DFT results

Cl₂Na₆STe [No. 5] by PET-OMat-S (machine-learned potential) -> atomic volume 29.0 Å^3/atom
BaNb₂O₆Sn [No. 123] by LAK -> DOS near EF (about ±0.2 eV) 0.299 states/eV per atom
HfS₂Se₂Sn [No. 156], uniaxial strain ε = -2.25% along [112̄0] by r2SCAN+D3(BJ) -> E_strained − E_unstrained 4.945 meV/atom, tension-positive uniaxial stress -2.938 GPa
AsI₂KSr₂ [No. 187] by DFT-PBEsol -> me* 0.22 m_0